{"formula": "AlCaGa3", "sg": "I4mm, No. 107", "case": "keeping the BaGa3Al lattice", "xc": "OFR2", "DOS near E_F (about ±0.2 eV) [states/eV per atom]": 0.282}
{"formula": "CdMg3O4", "sg": "R-3m, No. 166", "xc": "GGA-PBEsol", "heat of formation [eV/atom]": -2.32}